First-principles data

When the etch step (*O)2SiF2 + CF2(g) → (*O)SiF2-CF2-*O (CF2 inserting into the Si-O back bond; once the site has reacted with 1 HF) on α-cristobalite SiO2(101) with 4.9 single silanols per nm² (1.63 nm² cell) is calculated with RPBE//r2SCAN+rVV10 (remark: not checked against measurements), the adsorption energy of the reactant in the initial state, negative when bound is -0.10 eV and the ΔE from the separated reactants to the product is -0.33 eV.
When the reaction Si3H8(g) → Si2H5* + SiH3* (dissociative adsorption; Si2H5 goes to the Si atom and SiH3 to the Ge atom) at neighbouring atoms of two dimers in one row (bare Si and bare Ge) on otherwise H-terminated Si(001)-(2×1) (2.36 nm² cell) is calculated with rev-vdW-DF2//r2SCAN+rVV10 (remark: not checked against measurements), the ΔE_ads before reaction (negative if bound) is -0.83 eV and the ΔE_rxn from the separated reactants to the product is -2.48 eV.
We ran rev-vdW-DF2//r2SCAN+rVV10 on the ligand transfer F* + AlCl(CH3)2 → Cl* + AlF(CH3)2, which hands Cl to a top Ga atom (originally bonded to 5 F) on GaF3(01-12) at its fivefold site (2.01 nm² cell) (remark: not checked against measurements) and found that its adsorption energy of the reactant in the initial state, negative when bound is -2.00 eV.
When the etch step (*Si)SiCl3 + Cl2(g) → *SiCl + SiCl4(g) (Cl2 breaking the last Si-Si back bond; once the site has reacted with 2 HCl) on Si(100)-(2×1):H with one H on each dimer atom (1.18 nm² cell) is calculated with rev-vdW-DF2//r2SCAN+rVV10 (remark: not checked against measurements), the adsorption energy of the reactant in the initial state, negative when bound is -0.27 eV and the E_rxn at the best site found, isolated reactants to isolated products is -3.08 eV.
When the reaction N-H* + Zr(NMe2)4 → N-Zr(NMe2)3* + HNMe2 (first ligand exchange) on β-Si3N4(0001) terminated with 6.0 NH2 and 6.0 NH groups per nm² (1.50 nm² cell) is calculated with rev-vdW-DF2//r2SCAN+rVV10 (remark: not checked against measurements), the ΔE_ads before reaction (negative if bound) is -0.78 eV, the energy of reaction between isolated reactants and isolated products is -0.48 eV, the reaction energy to the adsorbed product state, referenced to the separated reactants, before desorption is -0.52 eV and the E_des of the gaseous product is 0.04 eV.
When the etch step CH2F2(g) → CH2F (on 1 O and 1 Ti) + F (on 1 Ti) (CH2F2 breaking its C-F bond) on bare (101) surface of anatase TiO2 (1.16 nm² cell) is calculated with rev-vdW-DF2//r2SCAN+rVV10 (remark: not checked against measurements), the energy of adsorption before reaction (negative = favourable) is -0.46 eV and the reaction energy ΔE_r (product relative to isolated reactants) is -1.18 eV.
We ran RPBE//r2SCAN+rVV10 on the ligand transfer F* + Al(CH3)3 → CH3* + AlF(CH3)2, which hands CH3 to a top Al atom (originally bonded to 5 F) on α-AlF3(01-12) at its fivefold site (1.92 nm² cell) (remark: not checked against measurements) and found that its adsorption energy of the reactant in the initial state, negative when bound is -0.65 eV and its E_rxn, isolated reactants to isolated products is 0.78 eV.
We ran HSE06-D3(BJ)//r2SCAN+rVV10 on the ligand transfer O* + CF4 → O-CF3* + F*, which hands F to a top Zn atom (originally bonded to 3 O) on adsorbate-free wurtzite ZnO(10-10) (1.34 nm² cell) (remark: not checked against measurements) and found that its adsorption energy of the reactant in the initial state, negative when bound is -0.23 eV and its ΔE from the separated reactants to the product is -1.47 eV.
We ran RPBE//r2SCAN+rVV10 on the reaction S-H* + HfCl4 → S-HfCl3* + HCl (first ligand exchange) on zinc-blende ZnS(110), with one H2S for each top Zn, a third of them split into SH and H (1.22 nm² cell) (remark: not checked against measurements) and found that its ΔE_ads before reaction (negative if bound) is 0.22 eV, its energy of reaction between isolated reactants and isolated products is 0.52 eV, its energy of the separated products relative to the separated reactants, at the best site found is 0.74 eV, its reaction energy to the adsorbed product state, referenced to the separated reactants, before desorption is 0.84 eV and its E_des of the gaseous product is -0.32 eV.
When the reaction TiCl4 → TiCl3* + Cl* (dissociative adsorption) on unpassivated Ru(0001) surface (1.01 nm² cell) is calculated with r2SCAN+rVV10 (remark: not checked against measurements), the ΔE_ads before reaction (negative if bound) is -3.53 eV.
We ran HSE06-D3(BJ)//r2SCAN+rVV10 with a CCSD(T) cluster correction on the reaction SiH4(g) + H* → SiH3* + H2(g) (exchange with a surface group; the molecule's Si atom gives one of its own H atoms to the leaving group, and takes the surface's) at a surface C atom on hydrogen-terminated 4H-SiC(000-1) surface (0.98 nm² cell) (remark: not checked against measurements) and found that its pre-reaction adsorption energy (negative = energetically favorable) is -0.21 eV, its E(separated products) − E(separated reactants) is -0.30 eV, its ΔE_rxn from separated reactants to products still adsorbed on the surface is -0.36 eV and its desorption energy E_des of the gaseous product is 0.06 eV.
We ran r2SCAN+rVV10 on the reaction GaCl3(g) + H* → GaCl2* + HCl(g) (exchange with a surface group; the molecule's Cl atom bonds to the surface group's H atom, and the rest of the molecule stays on the surface) at a surface Al atom on H/AlN(0001) (H on three top atoms in four, 1.00 nm² cell) (remark: not checked against measurements) and found that its ΔE_ads before reaction (negative if bound) is -2.17 eV.
We ran r2SCAN+rVV10 on the etch step SOCl2(g) → Cl (on 1 Hf) + SOCl (on 1 Hf and 1 O) (SOCl2 breaking its S-Cl bond) on bare amorphous HfO2 (1.19 nm² cell) (remark: not checked against measurements; one patch of a glass that a learned potential made) and found that its adsorption energy of the reactant in the initial state, negative when bound is -1.41 eV and its ΔE from the separated reactants to the product is -2.88 eV.
When the reaction SiH4(g) + Cl* → H* + SiH3Cl(g) (exchange with a surface group; the two bonds swap partners) at a surface Ge atom on (110) face of germanium capped with chlorine atoms (1.36 nm² cell) is calculated with RPBE//r2SCAN+rVV10 (remark: not checked against measurements; includes the strain of a crowded layer), the ΔE_ads before reaction (negative if bound) is 0.05 eV, the energy of reaction between isolated reactants and isolated products is -0.94 eV, the reaction energy to the adsorbed product state, referenced to the separated reactants, before desorption is -0.83 eV and the E_des of the gaseous product is -0.11 eV.